Simulation summary

LDA gives SnCd₂SSe₂ (P3m1) a calculated E_gap of 0.00 eV. r2SCAN gives TiRuWN₃ (P6̄) a calculated E_gap of 0.00 eV.